monolayer HfS2 on Pt(111) by r2SCAN+rVV10 with HSE06 band edges (remark: the sheet didn't stay whole; this method failed a lab check: a barrier's change between two contacts, against spectra) => n-type SBH 0.911 eV, p-type SBH 1.14 eV
cubic Al (100)/cubic CaS (100) junction, coincidence cell 2 by r2SCAN+rVV10 (remark: this method failed a lab check: work of separation) => work of separation (WoS) 0.508 J/m^2
hexagonal Si₃N₄ (101̄0)/tetragonal ZnF₂ (100) heterostructure by r2SCAN+rVV10 with HSE06 band edges => VBO (Si₃N₄ relative to ZnF₂) 1.99 eV, CBO (Si₃N₄ relative to ZnF₂) 1.63 eV
P63/mmc Mg(0001) on Fd-3m Ge(111) by r2SCAN+rVV10 with HSE06 band edges (remark: this method failed a lab check: a barrier's change between two metals on one substrate) => n-type SBH 0.493 eV, p-type SBH 0.178 eV
Hf gate electrode on ZrO₂ by r2SCAN (remark: a learned potential made the glass) => work function of the separated electrode 3.54 eV, unrelaxed W_ad 4.61 J/m^2
cubic Pt (111)/hexagonal Hf (101̄1) junction, coincidence cell 3 by r2SCAN+rVV10 => work of separation (WoS) 6.01 J/m^2, minimum interfacial distance 2.51 Å, contact potential across the interface 1.84 eV
tetragonal In (001)/cubic BeSe (100) junction by r2SCAN+rVV10 => minimum interfacial distance 2.51 Å, interfacial dipole shift -0.752 eV
monoclinic La₂Si₂O₇ (001)/rhombohedral CrCl₃ (0001) heterostructure by r2SCAN+rVV10 with HSE06 band edges => VBO (La₂Si₂O₇ relative to CrCl₃) 1.58 eV, CBO (La₂Si₂O₇ relative to CrCl₃) 4.62 eV
orthorhombic Si₂N₂O (010)/SiO₂ (101) (I4̄2d) junction by r2SCAN+rVV10 => minimum interfacial distance 1.63 Å
Tl2Ge2O7 (space group P21/c) by HSEsol => atomic volume 13 Å3/atom
cubic TaC (100)/cubic Ta (110) junction by r2SCAN+rVV10 => work of separation (WoS) 4.34 J/m^2, minimum interfacial distance 2.15 Å, contact potential across the interface -1.21 eV
TiSi₃ gate electrode on HfO₂ by r2SCAN (remark: a learned potential made the glass) => work function of the separated electrode 4.32 eV, unrelaxed W_ad 1.82 J/m^2
cubic BaSnO₃ (100)/cubic Cu₂O (110) heterostructure, coincidence cell 2 by r2SCAN+rVV10 with HSE06 band edges => VBO (BaSnO₃ relative to Cu₂O) -1.65 eV, CBO (BaSnO₃ relative to Cu₂O) -1.02 eV
Y₃Si₅/InGaAs₂ (110) metal-semiconductor junction by r2SCAN with HSE06 band edges (remark: this method failed a lab check: a barrier's change between two contacts on one III–V crystal; this method failed a lab check: a barrier's change between two nitrides or other such compounds on Si or Ge) => n-type SBH 0.0647 eV, p-type SBH 0.454 eV
MoTeS/PtS₂ bilayer by r2SCAN+rVV10 with HSE06 band edges (remark: this method failed a lab check: barrier for holes) => VBO (PtS₂ relative to MoTeS) -0.684 eV
In0.625Ga0.375Sb/In0.25Al0.75As0.25Sb0.75 on In0.25Al0.75Sb(001) by HSE06 + spin-orbit coupling => CBO (In₀.₂₅Al₀.₇₅As₀.₂₅Sb₀.₇₅ relative to In₀.₆₂₅Ga₀.₃₇₅Sb) 0.607 eV, VBO (In₀.₆₂₅Ga₀.₃₇₅Sb relative to In₀.₂₅Al₀.₇₅As₀.₂₅Sb₀.₇₅) 0.430 eV, computed bandgap of In₀.₆₂₅Ga₀.₃₇₅Sb 0.177 eV, computed bandgap of In₀.₂₅Al₀.₇₅As₀.₂₅Sb₀.₇₅ 1.21 eV
cubic InP (111)B/hexagonal CdS (0001)A heterostructure by r2SCAN+rVV10 with HSE06 band edges => VBO (InP relative to CdS) 0.618 eV, CBO (InP relative to CdS) -0.192 eV; vs expt.: the interface of CdS with InP: conduction band offset 0.56 eV (InP's edge is the higher); the interface of InP with CdS: valence band offset 0.77 eV (in size, (100) face, crystalline CdS on InP(100), photoemission)
cubic Cu (111)/SiO₂ (101) (P4₁2₁2) stack, coincidence cell 2 by r2SCAN+rVV10 with HSE06 band edges (remark: this method failed a lab check: a barrier's change between two metals on one substrate) => n-type SBH 3.23 eV, p-type SBH 4.33 eV; vs expt.: Cu on SiO2 (amorphous): Schottky barrier for electrons 3.8 eV (film, zero oxide field, internal photoemission)
cubic CaF₂ (110)/tetragonal BaO₂ (001) heterostructure by r2SCAN+rVV10 with HSE06 band edges => VBO (CaF₂ relative to BaO₂) -3.76 eV, CBO (CaF₂ relative to BaO₂) 1.87 eV
trigonal La₂O₃ (0001)/trigonal Ba₅Nb₄O₁₅ (0001) heterostructure by r2SCAN+rVV10 with HSE06 band edges => VBO (La₂O₃ relative to Ba₅Nb₄O₁₅) 0.606 eV, CBO (La₂O₃ relative to Ba₅Nb₄O₁₅) 1.78 eV
TaN (101̄0) (P6̄m2)/cubic MgO (100) stack, coincidence cell 2 by r2SCAN+rVV10 with HSE06 band edges (remark: this method failed a lab check: a barrier's change between two metals on one substrate) => n-type SBH 5.48 eV, p-type SBH 1.21 eV
ScInTeO₆ (space group P321) by r2SCAN+rVV10 => bulk modulus 172 GPa
cubic LiF (100)/rhombohedral Sr₂NBr (0001) junction by r2SCAN+rVV10 => work of separation (WoS) 0.131 J/m^2, minimum interfacial distance 2.93 Å, interfacial dipole shift 0.209 eV
CuPd (110) on CuAlO₂ (011̄2) by r2SCAN+rVV10 (remark: this method failed a lab check: a work of adhesion's change between two substrates) => interfacial cleavage energy 1.36 J/m^2, work of adhesion W_ad (at most 2γ_metal) 1.36 J/m^2, equilibrium wetting angle θ_eq 108 °